First-principles data

Ba2Pt4InSb3 [P-4m2] / DFT-r2SCAN / colour CIELAB (L*) 78 / colour CIELAB (a*) -2 / colour CIELAB (b*) 17 / colour CIELAB (C*) 17
Sc4Pd5Al [P4/mmm] / DFT-r2SCAN / colour CIELAB (L*) 73 / colour CIELAB (a*) 2 / colour CIELAB (b*) 20 / colour CIELAB (C*) 20
Sr3TcN3 [R-3] / DFT-r2SCAN / colour CIELAB (L*) 52 / colour CIELAB (a*) 6 / colour CIELAB (b*) -8 / colour CIELAB (C*) 10
Mg2Ru2Ge [P4/mbm] / DFT-r2SCAN / colour CIELAB (L*) 78 / colour CIELAB (a*) 1 / colour CIELAB (b*) 14 / colour CIELAB (C*) 14
Sc3Hf2NbN6 [C2/m] / DFT-r2SCAN / colour CIELAB (L*) 83 / colour CIELAB (a*) -1 / colour CIELAB (b*) 45 / colour CIELAB (C*) 45
Nb3Ru2Au [P4/mmm] / DFT-r2SCAN / colour CIELAB (L*) 81 / colour CIELAB (a*) 1 / colour CIELAB (b*) 1 / colour CIELAB (C*) 2
Y5CoRh4 [P4/mmm] / DFT-r2SCAN / colour CIELAB (L*) 72 / colour CIELAB (a*) 6 / colour CIELAB (b*) 7 / colour CIELAB (C*) 9
SrNi2Pt3 [P6/mmm] / DFT-r2SCAN / colour CIELAB (L*) 85 / colour CIELAB (a*) -2 / colour CIELAB (b*) 5 / colour CIELAB (C*) 6
Sr2Pd3Ge5 [Ibam] / DFT-r2SCAN / colour CIELAB (L*) 79 / colour CIELAB (a*) 1 / colour CIELAB (b*) 8 / colour CIELAB (C*) 8
Y5Sc4In4 [I4/m] / DFT-r2SCAN / colour CIELAB (L*) 77 / colour CIELAB (a*) 2 / colour CIELAB (b*) 6 / colour CIELAB (C*) 6
Hf2SbTe2 [P21/m] / r2SCAN+rVV10 / colour CIELAB (L*) 69 / colour CIELAB (a*) -1 / colour CIELAB (b*) 3 / colour CIELAB (C*) 3
Y4PtSe2S [P2/m] / DFT-r2SCAN / colour CIELAB (L*) 58 / colour CIELAB (a*) -2 / colour CIELAB (b*) 2 / colour CIELAB (C*) 2
HfNi2Al5 [I4/mmm] / DFT-r2SCAN / colour CIELAB (L*) 76 / colour CIELAB (a*) 0.00 / colour CIELAB (b*) 3 / colour CIELAB (C*) 3
Fe2IrPt [P4/mmm] / DFT-r2SCAN / colour CIELAB (L*) 85 / colour CIELAB (a*) -2 / colour CIELAB (b*) -1 / colour CIELAB (C*) 3
Mg2Pd8Bi [Immm] / DFT-r2SCAN / colour CIELAB (L*) 81 / colour CIELAB (a*) 1 / colour CIELAB (b*) 4 / colour CIELAB (C*) 4
BaSrAg2 [Amm2] / DFT-r2SCAN / colour CIELAB (L*) 77 / colour CIELAB (a*) 3 / colour CIELAB (b*) -2 / colour CIELAB (C*) 4
Ta5VFe4 [P4/mmm] / DFT-r2SCAN / colour CIELAB (L*) 79 / colour CIELAB (a*) 2 / colour CIELAB (b*) 0.00 / colour CIELAB (C*) 2
RuRh5 [Cmmm] / DFT-r2SCAN / colour CIELAB (L*) 92 / colour CIELAB (a*) -1 / colour CIELAB (b*) 3 / colour CIELAB (C*) 3
La3Rh4Ga4 [I-43m] / DFT-r2SCAN / colour CIELAB (L*) 75 / colour CIELAB (a*) -3 / colour CIELAB (b*) -1 / colour CIELAB (C*) 3
monoclinic disilver telluride / DFT-r2SCAN / colour CIELAB (L*) 71 / colour CIELAB (a*) 0.00 / colour CIELAB (b*) -3 / colour CIELAB (C*) 3
Mg5Ag4In4 [I4/m] / DFT-r2SCAN / colour CIELAB (L*) 93 / colour CIELAB (a*) 0.00 / colour CIELAB (b*) 0.00 / colour CIELAB (C*) 0.00
LaMg3Pt [P21/m] / DFT-r2SCAN / colour CIELAB (L*) 84 / colour CIELAB (a*) 1 / colour CIELAB (b*) 4 / colour CIELAB (C*) 4
LaAg3 [P63/mmc] / DFT-r2SCAN / colour CIELAB (L*) 82 / colour CIELAB (a*) 5 / colour CIELAB (b*) 9 / colour CIELAB (C*) 10
TaS5 [P21/m] / r2SCAN+rVV10 / colour CIELAB (L*) 63 / colour CIELAB (a*) 0.00 / colour CIELAB (b*) 7 / colour CIELAB (C*) 7